Calculated properties

We ran PBEsol+D3(BJ)-ATM on Cu2ZnBr4 (space group P-42m) (at 4.5 gigapascals) (remark: without LO-TO splitting) and found that its top optical phonon is 244 cm⁻¹. When Na2HgBr2I2 (space group P1) is calculated with GGA-PBEsol (remark: without LO-TO splitting), the top optical phonon is 175 cm⁻¹. When Na2BaSrSb2 (space group P-4m2) is calculated with r²SCAN (remark: without LO-TO splitting), the top optical phonon is 161 cm⁻¹. We ran r²SCAN on ScPt2Zn3 (space group P6/mmm) (biaxial ε∥ = -0.5%, (0001) plane) (remark: without LO-TO splitting) and found that its top optical phonon is 295 cm⁻¹. We ran GGA-PBEsol on B5P3Sb2 (space group R3m) (remark: without LO-TO splitting) and found that its top optical phonon is 787 cm⁻¹. When NiZnTe (space group P4/nmm) is calculated with HISS (remark: without LO-TO splitting), the top optical phonon is 197 cm⁻¹. When NaAlSnS4 (space group I-4) is calculated with HISS (remark: without LO-TO splitting), the top optical phonon is 471 cm⁻¹. We ran EAM (force field) on CoAl2 (space group Fm-3m) (remark: without LO-TO splitting) and found that its top optical phonon is 253 cm⁻¹.